DFT results

| compound | space group | system | theory | remark | result | measured |
|---|---|---|---|---|---|---|
| GaAl2BP4 | P3m1 | +1.5% biaxial strain in the (0001) plane | GFN1-xTB (tight binding) | - | E_strain 4.731 meV per atom; average in-plane stress (tensile positive) 2.539 GPa | - |
| rhombohedral AlTe | #166 | +0.75% (0001) biaxial strain | r2SCAN+D3(BJ) | - | E_strain 0.977 meV per atom; average in-plane stress (tensile positive) 0.658 GPa | - |
| IrGe | P4/nmm | - | PBEsol | doubtful: the cell is unstable against strain in DFT | C11 170.7 GPa; C12 277.6 GPa; C13 163.2 GPa; C33 314.1 GPa; C44 40.52 GPa | - |
| rhombohedral Li3MgZn6Al2 | #160 | - | MACE-MPA-0 (machine-learned potential) | - | isotropic shear modulus μ (Hill approximation) 31.27 GPa; polycrystalline Young's modulus (Hill) 76.64 GPa; maximum phonon frequency at Γ (simulation cell) 328.4 1/cm; mixing energy relative to Mg2Zn3Al and Li2Zn3Al in the R-3m structure -12.25 meV per atom; Poisson's ratio νH in the Hill approximation 0.226; isotropic aggregate VP 4.622 km s⁻¹ | - |
| MgZn5S3Se3 | P3m1 | - | LDA | - | electron effective mass m* 0.14 m0 | - |
| cubic VTlF3 | #221 | - | PBEsol+U | - | transverse acoustic velocity vT in polycrystalline form 2.027 km s⁻¹; elastic Debye temperature θD 277.3 K | - |
| CsBeSb | P-6m2 | - | HSEsol | - | calculated direct gap Eg,dir 1.296 eV | - |
| rhombohedral Y3AlSb4 | #160 | - | PBEsol | - | electron effective mass m* 0.13 m0 | - |
| tetragonal SrCuIn3 | #107 | - | WC | - | ΔHf -0.32 eV per atom | - |
| tetragonal Hf2Ga | #139 | lattice parameters set to Ti2Ga values | r²SCAN | - | calculated bandgap energy 0.00 eV | unstrained Hf2Ga (C16 (Al2Cu type), I4/mcm): band gap 0 eV (a metal, no gap) |
| BaPb2S3 | Immm | - | r2SCAN+rVV10+SOC | doubtful: it includes the strain energy of another functional's geometry | ΔHf -1.23 eV per atom | - |
| orthorhombic HfNb4Mo | #38 | - | SevenNet-0 (machine-learned potential) | - | isotropic shear modulus μ (Hill approximation) 10.71 GPa; polycrystalline Young's modulus (Hill) 31.47 GPa; maximum phonon frequency at Γ (simulation cell) 165.8 1/cm; mixing energy relative to Hf5Mo and Nb5Mo in the Cmmm structure 25.21 meV per atom; Poisson's ratio νH in the Hill approximation 0.470; isotropic aggregate VP 4.385 km s⁻¹ | - |